First-principles data

| compound | space group | functional | remark | longitudinal sound velocity vl (polycrystalline) [km s⁻¹] | transverse elastic wave velocity in the polycrystal [km s⁻¹] | Debye temperature derived from elastic moduli [K] |
|---|---|---|---|---|---|---|
| CoAu2CuSn2 | Immm | DFT (PBEsol) | not the ground state | 3.652 | 1.626 | 211.5 |
| Sr₆GeO₈ | Fm3̄m, #225 | rigid-ion Morse (force field) | - | 5.399 | 3.101 | 399.0 |